First-principles data

Within r2SCAN meta-GGA, BaAlSiH (P3m1) is found to have an onset of the high-absorption region (α ≥ 10/μm) of 1.540 eV, a reflectivity at 589 nm of 43.53 %, a refractive index at 589 nm of 4.592, an extinction coefficient k at 589 nm of 1.122, a refractive index at 193 nm of 0.869 and an extinction coefficient k at 193 nm of 1.762.
Within r2SCAN+rVV10, Mn₃WO₆ (R3̄) (remark: not the ground state) is found to have an onset of the high-absorption region (α ≥ 10/μm) of 1.438 eV, a reflectivity at 589 nm of 22.84 %, a refractive index at 589 nm of 2.193, an extinction coefficient k at 589 nm of 1.083, a refractive index at 193 nm of 2.103 and an extinction coefficient k at 193 nm of 0.976.
Within r2SCAN meta-GGA, La₃AgO₆ (P2/m) is found to have an onset of the high-absorption region (α ≥ 10/μm) of 2.262 eV, a reflectivity at 589 nm of 22.71 %, a refractive index at 589 nm of 2.784, an extinction coefficient k at 589 nm of 0.299, a refractive index at 193 nm of 2.451 and an extinction coefficient k at 193 nm of 1.020.
LaBiO₄ (C2/c) was studied in r2SCAN meta-GGA, where its onset of the high-absorption region (α ≥ 10/μm) equals 2.454 eV, its reflectivity at 589 nm equals 19.93 %, its refractive index at 589 nm equals 2.584, its extinction coefficient k at 589 nm equals 0.254, its refractive index at 193 nm equals 2.455 and its extinction coefficient k at 193 nm equals 1.073.
Within HSE06 hybrid DFT, Tl₃AgH₄ (Imm2) is found to have an onset of the high-absorption region (α ≥ 10/μm) of 2.116 eV, a reflectivity at 589 nm of 39.78 %, a refractive index at 589 nm of 4.374, an extinction coefficient k at 589 nm of 0.420, a refractive index at 193 nm of 1.283 and an extinction coefficient k at 193 nm of 1.858.
Within evGW0@PBEsol, ordered Au₂Si₀.₅Ge₀.₅O₃ (P1) is found to have an onset of the high-absorption region (α ≥ 10/μm) of 3.931 eV, a reflectivity at 589 nm of 15.34 %, a refractive index at 589 nm of 2.288, an extinction coefficient k at 589 nm of 0.000, a refractive index at 193 nm of 2.026 and an extinction coefficient k at 193 nm of 1.127.
InSb₂O₄Br (P4/mmm) was studied in DFT (PBEsol), where its onset of the high-absorption region (α ≥ 10/μm) equals 2.822 eV, its reflectivity at 589 nm equals 24.33 %, its refractive index at 589 nm equals 2.946, its extinction coefficient k at 589 nm equals 0.065, its refractive index at 193 nm equals 1.397 and its extinction coefficient k at 193 nm equals 1.944.
SrGa₂S₄ (strontium gallium sulfide) (I422) was studied in HSE06 hybrid DFT, where its onset of the high-absorption region (α ≥ 10/μm) equals 4.728 eV, its reflectivity at 589 nm equals 14.96 %, its refractive index at 589 nm equals 2.262, its extinction coefficient k at 589 nm equals 0.000, its refractive index at 193 nm equals 3.043 and its extinction coefficient k at 193 nm equals 1.258.
ordered Mg₄SnSe₂.₅S₀.₅Te₂ (Pm) was studied in r2SCAN meta-GGA, where its onset of the high-absorption region (α ≥ 10/μm) equals 2.179 eV, its reflectivity at 589 nm equals 35.65 %, its refractive index at 589 nm equals 3.940, its extinction coefficient k at 589 nm equals 0.296, its refractive index at 193 nm equals 2.001 and its extinction coefficient k at 193 nm equals 2.167.
Within TASK, ordered SrHf₀.₅Zr₀.₅O₃ (P4/m) is found to have an onset of the high-absorption region (α ≥ 10/μm) of 5.693 eV, a reflectivity at 589 nm of 9.959 %, a refractive index at 589 nm of 1.922, an extinction coefficient k at 589 nm of 0.000, a refractive index at 193 nm of 2.417 and an extinction coefficient k at 193 nm of 0.453.
VSe₂H (R3m) was studied in HSE06+D3(BJ), where its onset of the high-absorption region (α ≥ 10/μm) equals 2.396 eV, its reflectivity at 589 nm equals 40.61 %, its refractive index at 589 nm equals 4.514, its extinction coefficient k at 589 nm equals 0.005, its refractive index at 193 nm equals 0.983 and its extinction coefficient k at 193 nm equals 2.363.
ordered PbSe₀.₅Te₀.₅ (I4₁/amd) was studied in rSCAN, where its onset of the high-absorption region (α ≥ 10/μm) equals 1.577 eV, its reflectivity at 589 nm equals 60.17 %, its refractive index at 589 nm equals 6.698, its extinction coefficient k at 589 nm equals 2.829, its refractive index at 193 nm equals 1.087 and its extinction coefficient k at 193 nm equals 1.176.
Within mTASK, neutral Ga_Al (site 2 of 3) in GaAl₅As₆ (P4̄m2) (48-atom host supercell) is found to have an onset of the high-absorption region (α ≥ 10/μm) of 3.725 eV, a reflectivity at 589 nm of 21.71 %, a refractive index at 589 nm of 2.745, an extinction coefficient k at 589 nm of 0.000, a refractive index at 193 nm of 2.081 and an extinction coefficient k at 193 nm of 2.894.
Within r2SCAN meta-GGA, orthorhombic CaZrO3 (Pnma) is found to have an onset of the high-absorption region (α ≥ 10/μm) of 4.947 eV, a reflectivity at 589 nm of 12.78 %, a refractive index at 589 nm of 2.113, an extinction coefficient k at 589 nm of 0.000, a refractive index at 193 nm of 2.481 and an extinction coefficient k at 193 nm of 1.230. In the lab, it shows a refractive index of 2.06 (orthorhombic perovskite, at 589 nm, greatest principal value).
Ru₂OsP₁₂ (P1) was studied in B3LYP, where its onset of the high-absorption region (α ≥ 10/μm) equals 2.961 eV, its reflectivity at 589 nm equals 34.62 %, its refractive index at 589 nm equals 3.859, its extinction coefficient k at 589 nm equals 0.000, its refractive index at 193 nm equals 2.893 and its extinction coefficient k at 193 nm equals 3.094.
Sn₂O₃ (ditin trioxide) (R3̄) was studied in r2SCANh, where its onset of the high-absorption region (α ≥ 10/μm) equals 3.759 eV, its reflectivity at 589 nm equals 13.40 %, its refractive index at 589 nm equals 2.155, its extinction coefficient k at 589 nm equals 0.000, its refractive index at 193 nm equals 1.751 and its extinction coefficient k at 193 nm equals 0.817.
ordered ZnS₀.₇₅Te₀.₂₅ (Cm) was studied in r2SCAN meta-GGA, where its onset of the high-absorption region (α ≥ 10/μm) equals 3.507 eV, its reflectivity at 589 nm equals 20.88 %, its refractive index at 589 nm equals 2.682, its extinction coefficient k at 589 nm equals 0.026, its refractive index at 193 nm equals 2.317 and its extinction coefficient k at 193 nm equals 2.493.
ScInCr₂O₈ (P3̄m1) was studied in N12, where its onset of the high-absorption region (α ≥ 10/μm) equals 2.370 eV, its reflectivity at 589 nm equals 23.99 %, its refractive index at 589 nm equals 2.918, its extinction coefficient k at 589 nm equals 0.079, its refractive index at 193 nm equals 1.973 and its extinction coefficient k at 193 nm equals 1.432.
CaMgTe₂Mo₂O₁₂ (P4̄) was studied in DD-r2SCANH, where its onset of the high-absorption region (α ≥ 10/μm) equals 5.013 eV, its reflectivity at 589 nm equals 12.27 %, its refractive index at 589 nm equals 2.078, its extinction coefficient k at 589 nm equals 0.000, its refractive index at 193 nm equals 2.452 and its extinction coefficient k at 193 nm equals 0.713.
delafossite LaCuO₂ (R3̄m) was studied in HSE06 hybrid DFT, where its onset of the high-absorption region (α ≥ 10/μm) equals 4.328 eV, its reflectivity at 589 nm equals 13.30 %, its refractive index at 589 nm equals 2.148, its extinction coefficient k at 589 nm equals 0.000, its refractive index at 193 nm equals 1.892 and its extinction coefficient k at 193 nm equals 0.671.
Within DFT (PBEsol), Bi₃SbO₂S₄ (Cm) is found to have an onset of the high-absorption region (α ≥ 10/μm) of 1.865 eV, a reflectivity at 589 nm of 44.91 %, a refractive index at 589 nm of 4.803, an extinction coefficient k at 589 nm of 1.096, a refractive index at 193 nm of 1.174 and an extinction coefficient k at 193 nm of 1.911.
Within RS-DDH, LaTaN₂O (Fmmm) is found to have an onset of the high-absorption region (α ≥ 10/μm) of 1.967 eV, a reflectivity at 589 nm of 31.27 %, a refractive index at 589 nm of 3.424, an extinction coefficient k at 589 nm of 0.597, a refractive index at 193 nm of 2.057 and an extinction coefficient k at 193 nm of 1.161.
Within mTASK, CsH₂I (Pmmn) is found to have an onset of the high-absorption region (α ≥ 10/μm) of 8.073 eV, a reflectivity at 589 nm of 3.945 %, a refractive index at 589 nm of 1.496, an extinction coefficient k at 589 nm of 0.000, a refractive index at 193 nm of 1.675 and an extinction coefficient k at 193 nm of 0.000.
CdAl₄Sb₂As₂Se (Pm) was studied in PBEsol+D3, where its onset of the high-absorption region (α ≥ 10/μm) equals 2.174 eV, its reflectivity at 589 nm equals 36.31 %, its refractive index at 589 nm equals 3.990, its extinction coefficient k at 589 nm equals 0.399, its refractive index at 193 nm equals 1.024 and its extinction coefficient k at 193 nm equals 2.271.
FeRuAl₆ (Pmn2₁) was studied in r2SCAN-L, where its onset of the high-absorption region (α ≥ 10/μm) equals 1.046 eV, its reflectivity at 589 nm equals 47.86 %, its refractive index at 589 nm equals 4.773, its extinction coefficient k at 589 nm equals 1.813, its refractive index at 193 nm equals 1.204 and its extinction coefficient k at 193 nm equals 2.662.
ScInCrWO8 (P3m1) was studied in r2SCAN meta-GGA, where its onset of the high-absorption region (α ≥ 10/μm) equals 1.913 eV, its reflectivity at 589 nm equals 24.90 %, its refractive index at 589 nm equals 2.328, its extinction coefficient k at 589 nm equals 1.151, its refractive index at 193 nm equals 2.161 and its extinction coefficient k at 193 nm equals 1.299.
ScNbO₄ (scandium orthoniobate) (Pnc2) was studied in HSE06 hybrid DFT, where its onset of the high-absorption region (α ≥ 10/μm) equals 5.205 eV, its reflectivity at 589 nm equals 14.25 %, its refractive index at 589 nm equals 2.213, its extinction coefficient k at 589 nm equals 0.000, its refractive index at 193 nm equals 2.833 and its extinction coefficient k at 193 nm equals 1.211.
ordered SrScAgTe₁.₅Se₁.₅ (Amm2) was studied in mTASK, where its onset of the high-absorption region (α ≥ 10/μm) equals 2.635 eV, its reflectivity at 589 nm equals 23.41 %, its refractive index at 589 nm equals 2.874, its extinction coefficient k at 589 nm equals 0.042, its refractive index at 193 nm equals 2.058 and its extinction coefficient k at 193 nm equals 1.470.
Within LAK, ordered BaN₃Br₀.₅Cl₀.₅ (Pm) is found to have an onset of the high-absorption region (α ≥ 10/μm) of 5.035 eV, a reflectivity at 589 nm of 10.46 %, a refractive index at 589 nm of 1.956, an extinction coefficient k at 589 nm of 0.000, a refractive index at 193 nm of 1.452 and an extinction coefficient k at 193 nm of 1.330.
Si2PN (P2/m) was studied in SCAN, where its onset of the high-absorption region (α ≥ 10/μm) equals 2.054 eV, its reflectivity at 589 nm equals 31.34 %, its refractive index at 589 nm equals 3.462, its extinction coefficient k at 589 nm equals 0.510, its refractive index at 193 nm equals 2.321 and its extinction coefficient k at 193 nm equals 1.957.
ZrNH (P4/nmm) was studied in r2SCAN meta-GGA, where its onset of the high-absorption region (α ≥ 10/μm) equals 2.634 eV, its reflectivity at 589 nm equals 28.09 %, its refractive index at 589 nm equals 3.254, its extinction coefficient k at 589 nm equals 0.065, its refractive index at 193 nm equals 2.219 and its extinction coefficient k at 193 nm equals 1.836.
ordered YGa₂Sc₀.₅Al₀.₅N₄ (Amm2) was studied in DFT (PBEsol), where its onset of the high-absorption region (α ≥ 10/μm) equals 3.144 eV, its reflectivity at 589 nm equals 24.19 %, its refractive index at 589 nm equals 2.934, its extinction coefficient k at 589 nm equals 0.061, its refractive index at 193 nm equals 2.030 and its extinction coefficient k at 193 nm equals 1.993.